crystal & symmetry & system & functional & ionization potential (semilocal DFT) [eV] & χ (semilocal DFT) [eV] \\
\hline
CuAlTe2 & Pmc21 & (010) surface & r2SCAN+rVV10 & 4.67 & 3.43 \\
(001)-oriented tetragonal ScOI surface & P4/nmm & - & r2SCAN+rVV10 & 6.08 & 3.74 \\
(010)-oriented monoclinic Cu2GeS3 surface & - & - & r2SCAN+rVV10 & 5.21 & 4.52 \\
(0001)-oriented rhombohedral CsSbO3 surface & R-3 & - & r2SCAN+rVV10 & 3.86 & 0.52 \\
TlMgGaS4 & I-4 & (112) surface & r2SCAN+rVV10 & 7.20 & 5.18 \\
(001)-oriented tetragonal CuAlGeSe4 surface & I-4 & against: TiO2 & r2SCAN+rVV10 & 5.12 & 4.31 \\
(001)-oriented tetragonal HgCdGeS4 surface & I-4 & - & r2SCAN+rVV10 & 6.12 & 4.43 \\
(001)-oriented orthorhombic CuAlSiSe4 surface & I222 & - & r2SCAN+rVV10 & 5.36 & 3.78 \\
(001)-oriented orthorhombic V2MoO8 surface & Pmmn & - & r2SCAN+rVV10 & 8.44 & 7.15 \\
(0001)-oriented trigonal B2SeS surface & P-3m1 & - & r2SCAN+rVV10 & 5.55 & 3.60 \\